Computed values

r²SCAN, quasi-harmonic to first order predicts that tetragonal Mg₂NiIn₈ in P4/mmm has a r²SCAN orientation-averaged coefficient of linear thermal expansion at room temperature of 27.8 10⁻⁶/K, a r2SCAN Grüneisen parameter γ at room temperature of 2.34 and a r2SCAN thermal pressure coefficient at room temperature of 4.19 MPa/K. DFT (r2SCAN) gives tetragonal Ti₃Ge₂ in P4/mbm a formation energy of -0.70 eV/atom. Boltzmann equation in r²SCAN+rVV10, with Be's mass set to 65.4 gives tetragonal Zn₃BeTe₄ in I4̄2m (temperature: 300, mass of: Be, mass: 65.4) a κ_l,avg (300 K, BTE, r2SCAN, mass of one element modified) of 15.74 W m-1 K-1, a lattice thermal conductivity along the most conductive direction at room temperature (BTE, r2SCAN, atomic mass of one element changed) of 16.01 W m-1 K-1, a minimum over directions of the lattice thermal conductivity κ_l at room temperature from r2SCAN Boltzmann transport with mass substitution on one element of 15.18 W m-1 K-1, a κ_lat anisotropy ratio (max/min) at room temperature from the r2SCAN phonon BTE with mass substitution on a single element of 1.05, a r2SCAN BTE isotope-pure κ_ph at room temperature, averaged over directions, with one element assigned a different mass of 16.31 W m-1 K-1 and a mean fractional linewidth ⟨Γ/ω⟩ at room temperature from the phonon BTE (r2SCAN, one element assigned a different mass) of 0.72 %. Meep, on r²SCAN gives La2Pd12As7 in P-3 a 193 nm extinction ratio as a wire-grid polarizer of 22.7 dB and a WGP transmittance at 193 nm of 28 %. DFT (r2SCAN) gives Zr5N2 in R-3m a calculated energy band gap of 0.00 eV. DFT (r2SCAN) predicts that cubic YbB₁₂ in Fm3̄m has a D_calc of 4.84 g/cm³, a formation energy with respect to competing phases of 33 meV atom⁻¹, an E_coh of 6.10 eV/atom and a density of states at the Fermi level of 0.26 per eV per atom. In the lab, YbB12 (Fm-3m) shows a density of 4.825 g/cm³ (X-ray density). r²SCAN+D4 gives Si2Se in Cmcm a volume per atom of 22.9 Å^3/atom. DFT (r2SCAN) predicts that an orthorhombic LaNi₅Ge₂(011) slab in Immm (nonmagnetic calculation) has a work function of 2.84 eV. optB86b-vdW predicts that orthorhombic ErSi in Cmcm has a D_calc of 7.84 g/cm³, a formation energy with respect to competing phases of -68 meV atom⁻¹ and a density of states at the Fermi level of 0.49 per eV per atom. Measurements on it find a density of 7.852 g/cm³ (TlI type, X-ray). r²SCAN+rVV10 predicts that a tetragonal Ta₂Cr(102) slab in I4/mmm has a surface energy of 3.06 J m⁻². Boltzmann equation in r²SCAN predicts that hexagonal LuInO₃ in P6₃cm has a r2SCAN BTE coherent share of κ_lat at room temperature of 5.05 %, a κ_L,max/κ_L,min at room temperature (r2SCAN, BTE) of 1.21, a minimum over directions of the lattice thermal conductivity κ_l at room temperature from r2SCAN Boltzmann transport of 8.84 W m-1 K-1, a r2SCAN BTE mode-averaged phonon linewidth normalized by frequency at room temperature of 2.06 % and an orientationally averaged κ_lat at room temperature from r2SCAN of 9.5 W m-1 K-1. DFT (r2SCAN) predicts that eta2-CuAl in C2/m has a plasma frequency anisotropy ω_p,mid/ω_p,max along the principal axes of 1, a solar absorptivity of a planar surface of 35 %, a light transmittance τ_v of a layer of thickness 10 nm under daylight illumination of 19 %, a localized surface plasmon resonance quality factor −ε_1/ε_2 at 633 nm of 0.00, a reflectance at 633 nm of 50 % and a reflectivity difference ΔR between polarisations at λ = 633 nm of 4 points.